DFT results

crystal & symmetry & functional & remark & E$_{form}$ [eV per atom] \\
\hline
InCr$_5$V$_6$ & Immm & HSE06 hybrid DFT & doubtful: it includes the strain energy of another functional's geometry & 0.39 \\
GdCsSeS & P2/m & HSE06 hybrid DFT & - & -1.95 \\
ordered CaCd$_{0.5}$Zn$_{0.5}$OS & P3m1 & rVV10 & - & -1.95 \\
BaEr$_2$NiO$_5$ & Immm, orthorhombic & GGA-PBEsol & - & -2.66 \\
ordered Sr$_{2.5}$Ca$_{0.5}$Al$_2$ & P4/mmm & PET-OMat-S (machine-learned potential) & - & -0.07 \\
cesium copper tribromide & P6$_3$/mmc & r2SCAN meta-GGA & - & -1.19 \\
tungsten phosphide & P6$_3$/mmc & RPA@r²SCAN & - & 0.36 \\
TiTa2Mo & F-43m & rMS-RPBEl & - & 0.00 \\
KCu4Bi3 & P4/mmm & r2SCAN meta-GGA & - & 0.06 \\
C$_{14}$H$_{12}$N$_2$S$_4$ & P-1 & r2SCAN meta-GGA & doubtful: it includes the strain energy of another functional's geometry & 0.00 \\
BiCl5 & P63/mmc & MS0 & doubtful: it includes the strain energy of another functional's geometry & -0.47 \\
ZrIrCuIn & F-43m & optPBE-vdW & - & -0.43 \\
ZrLaSbO$_6$ & P312 & r2SCAN meta-GGA & - & -2.99 \\
ordered Cd$_{0.125}$Zn$_{0.875}$Se & P3m1 & r2SCAN meta-GGA & - & -0.82 \\
Li2BaGeO4 & I-42m & RPA@r²SCAN & doubtful: it includes the strain energy of another functional's geometry & -2.43 \\
Ge$_6$PbSe$_8$ & R-3 & rev-vdW-DF2 & - & -0.18 \\